{"compound": "BaSrTi2O6", "space_group": "P4/mmm", "method": "WC", "remark": "doubtful: it includes the strain energy of another functional's geometry", "formation energy [eV per atom]": -3.38}
{"compound": "SrTaNb2O6", "space_group": "Amm2, no. 38", "system": "-1% biaxial strain in the (100) plane", "method": "DFT-r2SCAN", "density of states within about 0.2 eV of the Fermi level [states/eV per atom]": 0.272, "energy relative to the unstrained cell [meV/atom]": 3.782, "mean in-plane stress, positive in tension [GPa]": -4.692}
{"compound": "Ge8SSe4Te3", "space_group": "Pm, no. 6", "method": "rev-vdW-DF2", "mean electron effective mass [electron masses]": 0.24}
{"compound": "magnesium metasilicate (MgSiO3)", "space_group": "C2/m, no. 12", "system": "+1% biaxial strain in the (001) plane", "method": "DFT-PBEsol", "remark": "doubtful", "hole mass (harmonic mean over directions) [m_e]": 8.751}
{"compound": "Mo3S4Se2", "system": "sheet", "method": "DFT-HSE06", "ionization potential [eV]": 6.08}
{"compound": "titanium orthosilicate (TiSiO4)", "space_group": "F-43m, no. 216", "system": "at 3 GPa", "method": "rigid-ion Morse (force field)", "volume [Å³ per atom]": 19.5}
{"compound": "TiS2", "space_group": "P-3m1", "system": "+3% biaxial strain in the (0001) plane", "method": "GFN1-xTB (tight binding)", "remark": "doubtful: it relaxed to a cell whose proportions differ from the given one's by over 8%", "lowest optical phonon at the zone centre (negative if imaginary) [cm⁻¹]": 210.5}
{"compound": "SnSi4C5", "space_group": "R3m, no. 160", "system": "+1% biaxial strain in the (0001) plane", "method": "DFT-PBE", "mean electron effective mass [electron masses]": 0.38}